Computed values

We ran DFT-r2SCAN on Ca$_4$Au$_3$In in Pmmm and found that its interband contribution to ε$_2$ at 3 eV is 6.3 and its interband contribution to ε$_2$ at 5 eV is 4.5.

When Y2SnF8 in C2/m is calculated with r²SCAN shifted to the HSE06 gap, the direct absorption edge (α = 1 μm⁻¹) is 5.40 eV, the calculated excess of the optical onset over the energy gap is 0.26 eV, the direct absorption edge (α = 10 μm⁻¹) is 5.43 eV, the α$_{dir}$(589 nm) is 0.00 per μm and the ideal PCE at 0.5 μm absorber thickness (direct transitions only) is 0.0 %.